compound & space group & system & theory & volume [Å³ per atom] \\
\hline
orthorhombic Zr3Co4Ge4 & #71 & - & PBEsol & 14.5 \\
monoclinic ZrTaSi3C5 & #8 & - & SevenNet-l3i5 (machine-learned potential) & 12.3 \\
D03 Mn3Ga & Fm-3m & at 4 GPa & PET-OMat-S (machine-learned potential) & 11.7 \\
rhombohedral BaRa2Sc3Si3H3 & #146 & - & r2SCAN & 25.4 \\